Calculated properties

fourfold-coordinated vacancy adjacent to Sr in HfO2 at Δμ(O) = −3 eV; VASP (HSE06 single points, Freysoldt); depth of the first electron: 1.81 eV; relaxation energy of the first electron: 1.20 eV; correlation energy U: 0.627 eV